Compound & Symmetry & Method & Result \\
\hline
MgZnAsCl & P3m1 & PBE+D3(BJ) & min. optical phonon freq. at Γ (imag. as negative) 39.03 cm⁻¹ \\
rhombohedral CsFLaN & R3m, #160 & PET-MAD-S 1.6+D3(BJ) (machine-learned potential) & min. optical phonon freq. at Γ (imag. as negative) 49.49 cm⁻¹ \\
rhombohedral AlMg$_4$Sb & R$\bar{3}$m, #166 & DFT (PBEsol) & min. optical phonon freq. at Γ (imag. as negative) 64.60 cm⁻¹ \\
hexagonal CoCu & P$\bar{6}$m2, #187 & DFT (PBE) & min. optical phonon freq. at Γ (imag. as negative) 114.9 cm⁻¹ \\
orthorhombic GePdPtSi & Pmn2$_1$, #31 & MACE-MPA-0 (machine-learned potential) & min. optical phonon freq. at Γ (imag. as negative) 52.78 cm⁻¹ \\
ScAlO3 & R3c & DFT (PBEsol) & min. optical phonon freq. at Γ (imag. as negative) 236.0 cm⁻¹; ε$_∞$ (isotropic average) 4.228; n$_∞$ (orientational average) 2.056; birefringence (n$_e$ − n$_o$) -0.061 \\
monoclinic Hf$_2$S$_6$Sn & C2/m, #12 & SevenNet-0+D3(BJ) (machine-learned potential) & min. optical phonon freq. at Γ (imag. as negative) 50.85 cm⁻¹ \\
rhombohedral AlO$_4$ScZn & R3m, #160 & DFT-LDA & min. optical phonon freq. at Γ (imag. as negative) 110.1 cm⁻¹ \\
monoclinic GeNi$_2$Si & P2$_1$/m, #11 & PET-OMat-S (machine-learned potential) & min. optical phonon freq. at Γ (imag. as negative) 120.3 cm⁻¹ \\
rhombohedral CuIrLu$_4$Zn$_2$ & R$\bar{3}$m, #166 & DFT (PBEsol) & min. optical phonon freq. at Γ (imag. as negative) 69.37 cm⁻¹ \\
tetragonal NbW$_4$ & I4/mmm, #139 & DFT (PBEsol) & min. optical phonon freq. at Γ (imag. as negative) 108.1 cm⁻¹ \\
trigonal GaInSeTe & P3m1, #156 & PET-MAD-S 1.6+D3(BJ) (machine-learned potential) & min. optical phonon freq. at Γ (imag. as negative) 18.53 cm⁻¹ \\
MoSeTe & Pmn21 & rVV10 & min. optical phonon freq. at Γ (imag. as negative) 15.83 cm⁻¹ \\
monoclinic AlAuC$_2$N$_4$ & C2/m, #12 & PET-OMat-S (machine-learned potential) & min. optical phonon freq. at Γ (imag. as negative) 117.3 cm⁻¹ \\
Ga2Al3As4Sb & R3m & DFT (PBEsol) & min. optical phonon freq. at Γ (imag. as negative) 37.56 cm⁻¹ \\
monoclinic Ag$_3$Cl$_5$Na$_2$ & C2/m, #12 & PET-OMAD-S (machine-learned potential) & min. optical phonon freq. at Γ (imag. as negative) 42.59 cm⁻¹ \\